DFT results

We ran rev-vdW-DF2 on NiI2 on Al-terminated Ni2Al3(10-11) (remark: this method missed its lab check on binding energies) and found that its harmonic free energy of adsorption at 10 Pa (200 °C) is -4.24 eV, its harmonic free energy of adsorption at 10 Pa (300 °C) is -3.96 eV and its harmonic free energy of adsorption at 10 Pa (400 °C) is -3.69 eV.

When a free-standing (-111) film of 6 cation layers cut from monoclinic (P21/c) ZrO2 (with 2 H2O taken up on each face, doped with 1 Al for Zr and 1 interstitial H per 44 Å² cell, dopants in the middle layers) is calculated with LDA on r²SCAN+rVV10 geometries (remark: not checked against measurements; sensitive to the arrangement of H), the magnitude of the change on doping in the vacuum-level step is 0.24 eV.

When an O atom (bonded to 3 Ga; 2.80 Å from the defect) at interstitial H (charge -1; as a hydroxyl; nearest metals Ga at 2.4 Å, Ga at 2.4 Å, Ga at 2.5 Å, Ga at 3.0 Å and Ga at 3.2 Å) in Ga2O3 with an amorphous structure is calculated with r²SCAN (remark: such values missed their lab check; a learned potential made the glass; metals trap two of the electrons), the quadrupole coupling C_Q of ¹⁷O is 5.57 MHz and the field-gradient asymmetry η is 0.15.

We ran r²SCAN-D4//ωB97X-D3(BJ) on the product complex of the gas-phase protolysis MoHCp(CO)3 + HI → MoHI(CO)3 + CpH (singlet) (remark: not checked against measurements) and found that its enthalpy at 298 K relative to the separated reactants is 33.7 kJ/mol.

We ran HSE06-D3(BJ)//r²SCAN+rVV10 on the etch step (*Si)2(*SiF)SiF → the surface without it + SiF2(g) (SiF2 leaving, with its neighbour's F; doped with P; P in place of a subsurface Si, two bonds from the site) on Si(100)-(2×1):F with one F per dimer atom (computational cell spanning 1.18 nm² in the surface plane) (remark: r2SCAN+rVV10 missed its lab check on desorption; a state is metallic, and so sensitive to the k-mesh; for the first to leave a perfect terrace; for very heavy doping, and the dopant's effect is uncertain by about 0.1 eV; its electronic state is in doubt) and found that its reaction energy (to the separated products) is 4.30 eV.

We ran PBEsol ΔSCF on r²SCAN+rVV10 geometries on a surface O atom (bonded to H and Si, and to Ru of the adsorbate; donating an H bond to O; 1.6 Å below the adsorbate-free surface's top heavy atom) beside the adsorbed product of the step O-H* + O-Ru(EtCp)* → (O)2Ru* + EtCpH (earlier: Ru(EtCp)(dmpd) binds at O-H and loses dmpd as Hdmpd; dmpd = 2,4-dimethylpentadienyl) on amorphous SiO2 with 4.1 OH per nm² (coverage 0.69 per nm²) (remark: its lab check passed, but had no case like this; one small patch, and a learned potential made the glass; the surface is metastable, as it has a lower form; the product may have lower forms) and found that its core-level O 1s binding energy (from the vacuum level of the adsorbate-free surface, calibrated to one measured line) is 538.31 eV and its core-level O 1s binding-energy shift (relative to the substrate's own line) is 0.15 eV.

We ran HSE06 on r²SCAN+rVV10 geometries on polar orthorhombic HfO2 (space group 29) with cation-site Sc at 6.25% and compensating O vacancies on 1.56% of the O sublattice ((001)-oriented film at -2% biaxial strain, single Hf30Sc2O63 special quasirandom structure, lowest unconstrained polarization-switching path found for 32 formula units) and found that its calculated band gap (at the transition state) is 5.21 eV.

We ran optB88-vdW//rev-vdW-DF2 on the elementary step *SiFN(CH3)2 → *SiN(CH3)2 + *F on the Si/Ti-terminated (131) facet of TiSi2 (C54 structure, a < b < c) (remark: not checked against measurements) and found that its reaction energy (each species adsorbed separately) is -0.63 eV.

When the recoil ejection of H2O from the surface of HCl-dosed clean amorphous InGaZnO4, 6.0 HCl/nm² (whole H2O group kicked along the outward surface normal, 1 O–Ga bond to the surface, group's O atom 1.87 Å below the topmost atom, 1.16 nm² cell, 0 K) is calculated with PBEsol on r²SCAN geometries (remark: not checked against measurements; a learned potential made the glass), the frozen-atom removal energy (to take neutral H2O far away with every atom frozen) is 2.69 eV.

We ran r²SCAN on HSE06 geometries on iron incorporated on the lanthanum sublattice in hexagonal lanthanum oxide (charge +2, spin 7/2, about Cs symmetry, nucleus: O with 5 La at 2.64 to 2.78 Å and 3 O at 2.66 to 3.02 Å, 3.28 Å from the atom with the most spin, mean of 2 alike) (remark: in a test radical the isotropic part was over 25% off the all-electron value) and found that its isotropic ¹⁷O hyperfine coupling a is -12.7 MHz and its axial ¹⁷O hyperfine coupling b (A∥ = a + 2b) is -16.0 MHz.

We ran LAK on r²SCAN geometries on an O atom (bonded to 1 In and 2 Ga; to 3 Ga without the defect; 2.86 Å from the defect) at an O vacancy (charge +2; the missing O was bonded to 1 In and 2 Ga; nearest metals In at 1.8 Å, Ga at 2.2 Å, Ga at 2.5 Å, In at 3.2 Å and Ga at 3.5 Å) in amorphous In-Ga-Zn-O (In:Ga:Zn = 1:4:1) (remark: such values missed their lab check; a learned potential made the glass; includes a lasting rearrangement of the glass) and found that its quadrupole coupling C_Q of ¹⁷O is 5.82 MHz.

When Cu on Mg's site in MgO [Fm-3m] (charge 0, spin 1/2, about D4h symmetry, nucleus: O with 5 Mg at 2.06 to 2.10 Å and 1 Cu at 2.16 Å, 2.16 Å from the atom with the most spin, mean of 4 alike) is calculated with PBEsol on HSE06 geometries, the isotropic ¹⁷O hyperfine coupling a is -8.47 MHz, the axial ¹⁷O hyperfine coupling b (A∥ = a + 2b) is -6.27 MHz, the quadrupole coupling eQVzz/h of ¹⁷O is -1.28 MHz and the net spin on the atom (in its Voronoi cell) is 0.034 electrons.

We ran PBEsol on HSE06 geometries on zinc incorporated on the yttrium sublattice in bixbyite yttrium oxide (charge +2, spin 3/2, on the Y site with 6 O at a mean 2.28 Å, about C3 symmetry, nucleus: Y with 6 O at 2.21 to 2.36 Å, 2.31 Å from the atom with the most spin, mean of 3 alike) (remark: a lower, rearranged state exists; the ground state is unsure) and found that its net spin on the atom (in its Voronoi cell) is -0.008 electrons.

When threefold-coordinated Ge (three Ge neighbours) with added SH, close to the interface of Al2O3 on Ge(001) (at a depth of 0.5 Å in Ge, measured from interface 2 between its lower (001) face and Al2O3) is calculated with r²SCAN (remark: one site in one model; this method missed its lab check), the S-H bond length (charge state 0) is 1.346 Å, the harmonic S-H stretch wavenumber (charge state 0) is 2638 cm-1, the anharmonic S-H stretch wavenumber (charge state 0) is 2535 cm-1, the harmonic S-D stretch wavenumber (charge state 0) is 1894 cm-1 and the anharmonic S-D stretch wavenumber (charge state 0) is 1841 cm-1.

When (Ba, W) co-doped monoclinic ZrO2 (P21/c) with 6.25% Ba and 6.25% W on the cation sites (stress-free, Zr28Ba2W2O64 SQS supercell, one configuration) is calculated with LDA (remark: not checked against measurements), the energy relative to the polar Pca21 phase is -11.8 meV per formula unit.

When an O atom (bonded to 1 In, 1 Ga and 1 Zn; 3.92 Å from the defect) at an O vacancy (charge 0; the missing O was bonded to 2 In, 1 Ga and 1 Zn; nearest metals Zn at 1.7 Å, Ga at 2.0 Å, In at 2.4 Å, In at 2.6 Å and Ga at 3.2 Å) in amorphous In-Ga-Zn oxide (In:Ga:Zn = 4:1:1) is calculated with r²SCAN (remark: not checked against measurements; a learned potential made the glass; with the core hole its sign may differ), the initial-state O 1s binding-energy shift (relative to its element's mean in the defect-free film) is -0.20 eV and the initial-state O 1s binding-energy shift (relative to the same atom without the defect) is -0.05 eV.

We ran RPBE on r²SCAN+rVV10 geometries on a slab of Pca2_1 Hf0.5Zr0.5O2(001) in contact on both sides with the Co face of short-circuited CoSi2(001) electrodes (8 cation layers thick, ordered alloy, fluorite-type CoSi2 strained to match the film, abrupt interfaces, single domain, polarization referenced to cubic fluorite) (remark: the same calculation in r2SCAN+rVV10 missed its lab check; the electrode is strained by up to 5.1%; includes any change in the interface's bonding) and found that its change in the electron barrier on polarization switching (pointing away from the electrode minus toward it) is -1.50 eV.

When rhodium diffusion by exchange with a vacancy in hexagonal tantalum disilicide [P6222] (substitutional on the Si site, paired with V_Si) is calculated with r²SCAN (remark: not checked against measurements; activation energies built on it missed their lab check), the migration barrier (along [001]) is 1.12 eV, the upper bound on the migration barrier (in all three dimensions) is 1.42 eV and the top of the highest hop in which the guest moves (above the lowest guest-vacancy pair) is 0.86 eV.

We ran HSE06 on a pair made of a nitrogen vacancy and beryllium incorporated on the boron sublattice in cubic boron nitride [F-43m] (charge -1, spin 1/2, about Cs symmetry, nucleus: B with 3 N at 1.54 to 1.62 Å, 2.67 Å from the atom with the most spin, mean of 2 alike) and found that its quadrupole coupling eQVzz/h of ¹¹B is -0.54 MHz, its field-gradient asymmetry η is 0.54, its net spin on the atom (in its Voronoi cell) is 0.100 electrons, its net s spin on the atom (in its PAW sphere) is 0.014 electrons and its net p spin on the atom (in its PAW sphere) is 0.042 electrons.

We ran rev-vdW-DF2 on r²SCAN+rVV10 geometries on one Se atom on suspended graphene with a hexagonal hexavacancy whose 6 edge carbons are substituted with O (saddle-point configuration for penetration) and found that its net spin moment is 2 μB.

When the gas-phase protolysis Ir(acac)3 + HI → Ir(acac)2I + Hacac (Hacac: acetylacetone (enol), acac: acetylacetonate) is calculated with PBE0-D3(BJ)//ωB97X-D3(BJ) (remark: the same calculation in ωB97M-V missed its lab check on transition metals' reaction enthalpies), the reaction enthalpy at 298 K is 42.1 kJ/mol.

When a native zirconium interstitial in monoclinic zirconia (spin magnetic moments of 1 and 0 μB in charge states +3 and +2, respectively) is calculated with r²SCAN (remark: the host also self-traps holes; such barriers missed their lab check, and real ones can be far lower), the classical capture barrier from the configuration-coordinate curves (hole capture at charge +2) is 1.65 eV and the Marcus capture barrier (hole capture at charge +2) is 1.68 eV.

When a C atom (in C10H24N3W; bonded to 3 H and C; one of 6 alike) of the adsorbed product of the step W(NtBu)2(NMe2)2 → W(NtBu)2(NMe2)* + NMe2* on pristine TiN (100) facet (θ = 0.86 nm⁻²) is calculated with r²SCAN ΔSCF on r²SCAN+rVV10 geometries (remark: not checked against measurements; the product may have lower forms; the hole is probably overscreened in this small cell), the core-level C 1s binding-energy shift (relative to C bonded to 3 H and C in gaseous W(NtBu)2(NMe2)2, after adding the adsorbate-free surface's work function) is -1.63 eV and the final-state (screening) part of the C 1s shift (relative to C bonded to 3 H and C in gaseous W(NtBu)2(NMe2)2, after adding the adsorbate-free surface's work function) is -1.57 eV.

We ran harmonic transition-state theory on RPBE//rev-vdW-DF2 on the reaction Sc(N(CH3)2)3* → Sc(CH3NCH2)(N(CH3)2)2* + H* on Al/Sc-terminated Al3Sc(111) precovered with 5.4 C2H5 per nm² (2.03 nm² cell) (remark: the barrier may be too high, as the path starts above the reactants' lowest state; may be too fast, as any rise to the separated fragments isn't counted; the reactant is unbound in this method, so this means little) and found that its log10 of the forward rate constant in s⁻¹ (200 °C) is -6.5, its log10 of the forward rate constant in s⁻¹ (300 °C) is -3.2 and its log10 of the forward rate constant in s⁻¹ (400 °C) is -0.9.

When perovskite SrZrO3 with 2 Er substituting for Zr and 1 O vacancy per 8 formula units (lowest in energy of the configurations tested, no applied stress, space group Pm) is calculated with DD-PBE0 on r²SCAN+rVV10 geometries (remark: not checked against measurements; 4f levels left out), the calculated band gap is 4.78 eV.

When O diffusion along the Σ13 (510)[001] symmetric tilt grain boundary in fcc Cu is calculated with r²SCAN (remark: this method missed its lab check), the migration barrier of the interstitial O (along [001]) is 0.38 eV and the migration barrier of the interstitial O (along [1-50]) is 1.48 eV.

When the reaction RhF6* → RhF5* + F* on Si-terminated MnP-type RhSi(011) (axes b < a < c) precovered with 12.6 H per nm² (1.58 nm² cell) is calculated with rev-vdW-DF2 (remark: this method missed its lab check on clean surfaces' barriers; it may split as it lands), the activation barrier from the adsorbed reactant is 0.16 eV.

When an O atom (bonded to 1 In and 2 Ga; 2.83 Å from the defect) at interstitial H (charge -1; as a hydroxyl; nearest metals Ga at 2.5 Å, Ga at 2.5 Å, Ga at 2.6 Å, Ga at 2.6 Å and Ga at 2.9 Å) in amorphous indium-gallium oxide (1:5 In:Ga) is calculated with r²SCAN (remark: not checked against measurements; a learned potential made the glass; metals trap two of the electrons, and in HSE06 such forms are almost never as stable as charge +1; includes a lasting rearrangement of the glass; without the cell's charged background, about 0.2 eV higher per unit of positive charge; with the core hole its sign may differ), the initial-state O 1s binding-energy shift (relative to its element's mean in the defect-free film) is 0.35 eV and the initial-state O 1s binding-energy shift (relative to the same atom without the defect) is -0.09 eV.

When an ordered monolayer of the thiol C6H5F9S (R-SH → RS* + H*, R = 1H,1H,2H,2H-perfluorohexyl, H* on a surface anion) on bare wurtzite ZnO(10-10) (areal density 2.98 nm⁻², 1-molecule supercell) is calculated with BEEF-vdW on rev-vdW-DF2 geometries (remark: not checked against measurements), the reaction energy per molecule (from the uncoated surface and the gas, negative if favourable) is -2.21 eV.

We ran ωB97M-V//r²SCAN+rVV10 on the reaction In(CH3)2* → InCH3* + CH3* (decomposition of an adsorbed fragment; the group's CH3 moves to a surface Ga atom that is three or more bonds from its site, and its In atom bonds to a surface Ga atom that is three or more bonds from its site) at two bonded surface atoms (Ga-CH3 and P-In(CH3)2) on otherwise clean GaP(110) (1.25 nm² cell) (remark: r2SCAN+rVV10 missed its lab check on barriers) and found that its activation barrier is 0.63 eV and its reverse barrier is 0.18 eV.

We ran r²SCAN+rVV10 on wurtzite AlN with Ca on 16.7% of the cation sites and Si on 16.7% of the cation sites ((0001) film at +1% biaxial strain, one quasi-random Al32Ca8Si8N48 cell, lowest unconstrained path found for polarization reversal in 48 formula units) and found that its volume per cation site (at the transition state) is 22.52 Å³, its c/a ratio (at the transition state) is 1.569 and its calculated band gap (at the transition state) is 2.91 eV.

We ran r²SCAN on Ti substituting for Co at the coincidence interface of Si-terminated CoSi2(111) with β-Si3N4(0001) (one solute atom per 0.49 nm², matched at 4:1 surface cells, rotated by 0°, Si3N4 strained by -1.2% and -1.2%) (remark: not checked against measurements; an idealized interface, with no sites tried inside the Si3N4; depends on the coverage, as the cell is narrow; the fracture surfaces are metastable) and found that its free-surface segregation energy from its most stable form, off the lattice sites beside an empty Co site, in bulk CoSi2 (negative if bound) (solute on the CoSi2 fracture surface) is -0.44 eV.